First-principles data

the entrance-channel complex of the gas-phase InF₃ + SiHCl₃ → In(SiCl₃)F₂ + HF silylation (spin multiplicity 1) was studied in ωB97X-D3(BJ), where its H–F distance (bond formed in the reaction) equals 2.58 Å and its bond order (Mayer) of the H–F bond formed on going from reactants to products equals 0.00.
the post-reaction complex of the gas-phase protolysis NbH₂F₃ + H₂ → NbH₃F₂ + HF (spin multiplicity 1) was studied in ωB97X-D3(BJ), where its H–F distance (bond formed in the reaction) equals 0.93 Å and its bond order (Mayer) of the H–F bond formed on going from reactants to products equals 0.93.
Within ωB97X-D3(BJ), the transition state of the gas-phase protolysis Ti(CH3O)F3 + CH3OH → Ti(CH3O)2F2 + HF (singlet path) is found to have a length of the developing hydrogen–fluorine bond of 1.13 Å and a MBO(H···F) for the bond being formed of 0.52.